Calculated properties

WC gives the (110) PtNi3Al4 surface (space group P4/mmm) (film 10.2 angstroms in thickness) (remark: doubtful: it includes the strain energy of another functional's geometry) an E_surf of 1.7 J m-2.